DFT results

[DFT (r2SCAN)] Cu occupying an Al site at the coincidence-site-lattice Σ3 (112)[1-10] symmetric tilt boundary in L1_2 Al3Sc, one Al atom replaced by solute per 1.64 nm² of GB, 0.3 Å from the boundary plane (remark: not checked against measurements): segregation energy from a substitutional site in bulk Al3Sc (negative if bound) = 0.03 eV
[DFT (r2SCAN)] Ti-for-Al substitution at the coincidence-site-lattice interface of Al3Sc(111) with O-terminated α-quartz SiO2(0001), solute replacing Al, d = 2.8 Å from the interface plane, solute density 1/0.87 nm⁻², coincidence cell 3:4, twist 30°, ε(SiO2) = 1.7%, 1.7% (remark: not checked against measurements; an idealized interface, with no sites tried inside the SiO2; the partner has distorted; a lower structure may exist): segregation energy from a substitutional site in bulk Al3Sc (negative if bound) = -0.38 eV